First-principles data

According to TASK, the rhodium bismuth sulfide RhBiS (space group P2₁3) has a computed max. energy gap near EF of 0.647 eV and a computed energy gap between occupied and unoccupied states of 0.647 eV.

At the HSE06 level, the lanthanum silver gold silicide La₄AgAuSi₄ (space group Cm) (remark: doubtful: it includes the strain energy of another functional's geometry) shows an E_mix (ref. La₂AgSi₂ and La₂AuSi₂, both C2/m) of 2.383 meV/atom.

According to PET-OMat-S (machine-learned potential), intermetallic La₃Ir₃Ga₂ (space group Cmcm) has a formation enthalpy of -0.74 eV/atom.

According to r2SCAN+rVV10, a Sb-for-Zr substitution in zirconium sulfide ZrS₂ (space group P6₃mc) (1 in 8) has a substitution energy E_sub of 5.12 eV.

According to SevenNet-0 (machine-learned potential), a neutral Mg monovacancy in intermetallic RbMgBi (space group P4/nmm) (24-atom cell, from the pure elements) has a formation enthalpy of 1.09 eV.

According to LDA, a neutral Ca monovacancy in calcium gallium oxide CaGa₂O₄ (space group Fd-3m) (28-atom cell, from the pure elements) (remark: doubtful: it includes the strain energy of another functional's geometry) has a formation enthalpy of 9.80 eV.

At the r2SCAN+SOC level, the (001) intermetallic Ta₄In surface (space group I4/m) (5.2 Å film) shows a computed bandgap energy of 0.00 eV.

At the HSE06 level, the scandium silver telluride ScAgTe₂ (space group P2/m) shows a unit-cell edge length a of 7.335 Å, a b lattice parameter of 4.266 Å, a c of 7.481 Å, a theoretical density of 5.789 g/cm3, a mean NN distance of 2.822 Å and a lattice parameter β (conventional cell) of 90.41 °.

At the r²SCAN level, intermetallic Ag₂Al (space group P2₁/m) shows a formation enthalpy of -0.05 eV/atom.

According to PET-OMAD-S (machine-learned potential), Cu₃CsSSe (space group Cm) has an atomic volume of 27.3 Å³ per atom.

According to PBE0, a Na-for-Bi substitution in Bi₂Si₃O₉ (space group P6₃/m) (1 in 4) has a computed energy gap between occupied and unoccupied states of 2.836 eV.

At the r2SCAN+D3(BJ)-ATM level, a neutral H monovacancy (site 2 of 2) in K₄H₂ClBr (space group P2/m) (32-atom cell) shows a total spin moment per cell of 1 Bohr magnetons and a largest local spin magnetic moment μ_spin of 0.024 Bohr magnetons.